Calculated properties

According to ωB97X-D3(BJ), the first-order saddle point on the gas-phase ligand-exchange pathway from WCl6 + SiH2I2 to WCl5I + SiH2ClI (S = 0 pathway) has a length of the breaking W–Cl bond of 2.66 Å, a Mayer bond order for the W-Cl bond being cleaved of 0.50, a length of the breaking Si–I bond of 2.71 Å, a Mayer bond order for the Si-I bond being cleaved of 0.61, a W-I distance (forming bond) of 2.82 Å and a Mayer bond order (MBO) of the W–I bond being formed of 0.78.
According to HSE06 hybrid DFT, interstitial O near the a-Al2O3/a-InGaZn4O7 interface (5.4 Å from interface 2 in a-Al2O3, bonded to 1 O for q = +2 and to 4 Al for q = -2, EF at the VBM of a-InGaZn4O7, relative to O2 molecules) (remark: one site in one model; not checked against measurements) has an E^f (q = +2) of -0.93 eV and an E^f (q = +1) of -0.01 eV.
According to HSE06 hybrid DFT, a Si atom occupying a Hf lattice site in HfO2 (Pca2_1, orthorhombic) (ground-state structure at each charge state q) (remark: not checked against measurements) has a trace of the relaxation volume tensor for q = -1, EF at the VBM of 3.2 Å³ and a V_rel (q = -1, EF = CBM) of 1.8 Å³.
According to r2SCAN+rVV10, the reaction AsH2* + H* → AsH* + H2(g) (elimination from an adsorbed fragment; the group's H leaves with the other site's H) at two bonded surface atoms (Si-AsH2 and Si-H) on otherwise saturated H/Si(110) surface (computational cell spanning 1.25 nm^2) (remark: the path's product lies well above the lowest) has a zero-point correction to the reaction energy (to the separated products) of -0.18 eV.
According to transition-state theory on r2SCAN+rVV10 (no better than guessing on published processes), the initial uptake of MoO2Cl2 after the inhibitor butyl(dimethylamino)dimethylsilane (100 Pa; a full layer wherever it stays) on clean Mo(110) vs. amorphous SiO2 with 4.1 OH/nm² (p_precursor = 10 Pa) (remark: this method missed its lab check on sticking probabilities; first steps on ideal surfaces, not a film's selectivity; one patch of a glass that a learned potential made; the slab has a lower form; this approach missed its lab check on selectivity; uptake on Mo(110) is rough; uptake on SiO2 may be too high) has a log10[uptake rate on Mo(110) / uptake rate on SiO2] at 250 °C of 8.5 and a log10[uptake rate on Mo(110) / uptake rate on SiO2] at 400 °C of 7.6.
According to DD-PBE0 on HSE06 geometries, N on Si's site in beta-Si3N4 (P63/m) (charge +2, spin 1/2, about Cs symmetry, nucleus: Si with 4 N at 1.73 to 1.75 Å, 3.35 Å from the atom with the most spin, mean of 2 alike) (remark: the isotropic part lacks core polarization) has an isotropic hyperfine interaction with the ²⁹Si nucleus of 2.54 MHz and a silicon-29 dipolar hyperfine coupling constant (A∥ − A_iso)/2 of -0.59 MHz.
At the LAK ΔSCF on r2SCAN geometries level, an In atom (with a share of the trapped electrons; neighbours O at 2.14, 2.14, 2.31 and 2.58 Å; H at 2.31 Å; nearest metal Zn at 2.60 Å; 2.27 Å from the defect) at an O vacancy holding one H (charge -1; as H on metal; the missing O was bonded to 1 In and 2 Ga; nearest metals Ga at 1.6 Å, In at 2.3 Å, Ga at 2.6 Å, Zn at 3.5 Å and Ga at 3.5 Å) in reduced-density amorphous InGaZnO4 (ρ = 5.53 g cm⁻³) (remark: not checked against measurements; a learned potential made the glass; metals trap two of the electrons, and in HSE06 such forms are almost never as stable as charge +1; includes a lasting rearrangement of the glass; without the cell's charged background, about 0.2 eV higher per unit of positive charge) shows an In 3d binding energy relative to the average for indium in the defect-free film of -0.43 eV.
According to CCSD(T)//ωB97X-D3(BJ), the gas-phase ion-pair formation e⁻ + ZrO(OH) → Zr(OH)⁺ + O⁻ + e⁻ (remark: not checked against measurements) has a thermodynamic threshold energy at 0 K of 12.61 eV.